monoclinic hafnium oxide (space group P21/c), substitutional manganese on the hafnium site, net magnetization 3 μB (q = 0), 4 μB (q = -1); r2SCAN + one-dimensional multiphonon theory with HSE06 coupling (remark: from an extrapolated curve; such values missed their lab check badly, and real capture can be far faster); direct multiphonon electron capture cross-section at 300 K, charge state 0 1.2e-20 cm²